Y-Ir-Au compound Y$_{4}$Ir$_{3}$Au in P4/mmm, No. 123, Ta replacing Y (13-fold site), 25% Ta doping
functional: DFT-PBEsol
D(E) averaged from about 0.4 eV below to about 0.4 eV above E$_{F}$: 0.656 states/eV per atom

SrPt$_{3}$Si$_{2}$ (strontium platinum silicide) in P6$_{3}$/mmc, No. 194, neutral Sr monovacancy, 36-site supercell, all Δμ = 0 relative to the elemental phases
functional: DFT (r2SCAN)
formation energy E$_{f}$: 4.08 eV

YbCuPbSe$_{3}$ (ytterbium copper lead selenide) in Cmcm, No. 63
functional: DFT (r2SCAN)
cell length a: 4.004 Å
unit-cell parameter b: 13.64 Å
unit-cell parameter c: 10.63 Å

In2Ga4As3Sb3 in P31m, Pb substituting for In, 1 in 6
functional: PBEsol+D3(BJ)
remark: doubtful: it includes the strain energy of another functional's geometry
substitution energy: 1.08 eV

GaInAgNaTe$_{4}$ in I$\bar{4}$, No. 82
functional: LMBJ
remark: doubtful
orientationally averaged effective hole mass (harmonic average): 0.463 m0

ZrHfCS in P$\bar{6}$m2, No. 187, N replacing C, substitution level 1/8
functional: hybrid DFT (HSE06)
substitution energy: -0.85 eV

Cd$_{3}$MgTe$_{2}$Se$_{2}$ in Cmm2, No. 35
functional: PBEsol+D3(BJ)
V/N: 30.2 A^3/atom

benitoite-type BaSi$_{4}$O$_{9}$, Li replacing Si (6-fold site), substitution level 1/8
functional: r²SCAN+rVV10
net magnetic moment of the simulation cell (spin only): 3 μB
highest spin magnetic moment among all atomic sites: 0.344 μB